PBEsol run on Pt2 S1 Se1 in P-6m2 (remark: without LO-TO splitting) finished: ω_max(Γ) = 174 cm^-1
PBE run on Cl1 N1 Sr2 in R-3m, -3% biaxial strain in the (0001) plane finished: lattice strain perpendicular to the (0001) planes = 1.732 %
PBE run on Al2 N1 P1 in R3m, -1.5% biaxial strain in the (0001) plane finished: lattice strain perpendicular to the (0001) planes = 0.803 %
PET-OMat-S (machine-learned potential) run on Ag1 Cu2 Ga1 in F-43m finished: volume per atom = 14.2 Å3/atom
PBE run on La2CoNiTe6 in R-3 finished: density = 7.314 g/cm³, average distance from each atom to its closest neighbor = 2.784 angstrom, a-axis length = 7.938 angstrom, lattice parameter c = 14.49 angstrom, mean Te-site bond distance (CN = 2) = 2.691 angstrom
r2SCAN run on C2 Ta1 Ti1 in P4/mmm, -1% uniaxial strain along [100] finished: volume per atom = 10.6 Å3/atom
LDA run on C3 Hf4 N1 in Pm-3m finished: near-Fermi-level density of states (DOS, window half-width ≈ 0.2 eV) = 0.178 states/eV per atom
r2SCAN run on Cd3 Se2 Te1 in Cmc21 finished: volume per atom = 30.9 Å3/atom
HSE06@PBE run on alpha-NaOH in Cmcm, +4.5% biaxial strain in the (001) plane finished: computed Eg^dir = 4.483 eV
optB88-vdW run on NbMoSe3Te in P3m1, +1% biaxial strain in the (0001) plane finished: volume per atom = 23.7 Å3/atom
AM05 run on TiMo in Cmmm, +1.2% shear strain between [100] and [010] (remark: without LO-TO splitting) finished: ω_max(Γ) = 241 cm^-1
r2SCAN+D3(BJ) run on moschelite (HgI) finished: electron effective mass m* = 0.21 m₀
LDA run on Ge1 O8 Ti2 Zr1 in Cm, +4.5% shear strain between [100] and [010] (remark: doubtful) finished: hole eff. mass (directional harmonic avg.) = 2.532 m₀
PBEsol run on Al1 B1 In2 N4 in Pm finished: hole eff. mass (directional harmonic avg.) = 0.440 m₀
PBEsol run on Zr3Si3N8 in R3, +2.4% biaxial strain in the (0001) plane, other dimensions held finished: hole eff. mass (directional harmonic avg.) = 2.315 m₀, strain energy Es = 12.65 meV atom⁻¹, mean in-plane normal stress in the tension-positive convention = 7.315 GPa
LDA run on TiSSe, sheet finished: work function Φ = 5.67 eV
PET-OMAD-S (machine-learned potential) run on In1 N3 Sc2 in Immm, +1.2% biaxial strain in the (001) plane finished: volume per atom = 11.8 Å3/atom
LDA+U run on Cd3 Mg1 O6 Sn2 in P4mm finished: volume per atom = 15.2 Å3/atom
PBEsol run on B2 In1 P3 in Cmcm finished: volume per atom = 18.6 Å3/atom
PBEsol run on BiRuAl2O6 in R3 finished: net magnetic moment μ = 0.10 μB per atom
PBEsol run on Fe2 N3 in P-3m1 finished: net magnetic moment μ = 0.86 μB per atom
PBE0@PBE run on Ag7 Li1 O4 in C2/m finished: computed electronic band gap = 2.16 eV
PET-OMat-S (machine-learned potential) run on Ba1 Cd1 Mn2 O6 in P-6m2 finished: volume per atom = 13.4 Å3/atom
LDA run on 1T-TiSe2 finished: near-Fermi-level density of states (DOS, window half-width ≈ 0.2 eV) = 0.327 states/eV per atom, ⟨vF⟩ = 4.506 10⁵ m/s